{"compound": "the reaction CH3CHCH2* → CH3CHCH* + H* on Si-terminated TaSi2(10-12)", "method": "rev-vdW-DF2", "remark": "this method missed its lab check", "E_TS − E_IS, with the adsorbed reactant as initial state [eV]": 0.72, "transition-state energy referenced to the vapor-phase reactant [eV]": -0.30}
{"compound": "lone Mo ad-atom on Al(100)", "method": "r2SCAN+rVV10", "remark": "the adatom is metastable, as it's lower once it enters or rearranges the surface; functionals disagree on its spin", "energy change on exchange with a surface atom [eV]": -1.698}
{"compound": "CH₃CNC(CH₂)CH₂* → CH₂C(CH₂)NCCH₂* + H* on the Al-terminated θ-CuAl₂(001) surface", "method": "harmonic transition-state theory on optB88-vdW//rev-vdW-DF2", "remark": "the same calculation in rev-vdW-DF2 missed its lab check on barriers; the surface itself rearranges", "log10(k_f/s⁻¹) at 200 °C": 4.5, "log10(k_f/s⁻¹) at 300 °C": 6.0, "log10(k_f/s⁻¹) at 400 °C": 7.0, "log10 k_b (s⁻¹ per site, unit coverages) at 300 °C": 6.1}
{"compound": "clean GaN(000-1)-(2×2) surface with Ga adatoms", "system": "reaction AlCl3(g) → AlCl2* + Cl* (dissociative adsorption; AlCl2 goes to the N rest atom and Cl to the Ga adatom) at an adatom and the nearest rest atom (bare Ga and bare N), 1.05 nm² cell", "method": "transition-state theory on HSE06-D3(BJ)//r2SCAN+rVV10", "remark": "r2SCAN+rVV10 missed its lab check on barriers", "log10 of the rate coefficient in s⁻¹ for crossing the barrier out of the adsorbed state at 700 °C": 10.2, "log10 of the rate coefficient in s⁻¹ for crossing the barrier out of the adsorbed state at 900 °C": 10.7, "log10 of the rate coefficient in s⁻¹ for crossing the barrier out of the adsorbed state at 1100 °C": 11.1}